DFT results

## TiSi7C8 (space group P3m1), N substituting for C (site 4 of 8), 4.17% N
r2SCAN results
remark: doubtful
net spin moment of the cell: 0.999 μB
largest spin moment on one atom: 0.205 μB

## TaVO5 (space group Pnma), Ru_Ta, substitution level 1/4
r2SCAN results
net spin moment of the cell: 3.003 μB
largest spin moment on one atom: 1.868 μB

## B20 PtAl (space group P2_13), Mn_Pt, 3.12% Mn doping
HSE06 results
remark: doubtful
net spin moment of the cell: 4.425 μB

## CsRbCd2P2 (space group P-3m1), Ge substituting for P, 1 in 8
PBEsol results
remark: doubtful
net spin moment of the cell: 0.457 μB
largest spin moment on one atom: 0.097 μB